Simulation summary

hydroxylated MgO(111), with 13.1 bridging OH per nm², Mg atom (bonded to 3 O of the surface) of the adsorbed product of the step O-H* + O-Mg(C5H5)* → (O)2Mg* + CpH (earlier: MgCp2 binds at O-H and loses Cp as CpH), coverage 1.09 per nm² by r2SCAN+rVV10 (remark: the product may have lower forms) -> length of the shortest bond from magnesium to surface oxygen 1.85 Å, d_max(Mg–O) to the surface 1.95 Å, Δz above the uppermost heavy atom of the adsorbate-free surface 1.0 Å